Calculated properties

We ran r²SCAN-D4//ωB97X-D3(BJ) on the gas-phase ion-pair formation e⁻ + MoCl5(SMe) → MoCl4(SMe)⁺ (rearranged) + Cl⁻ + e⁻ (remark: not checked against measurements) and found that its thermochemical threshold energy at 0 K is 6.47 eV.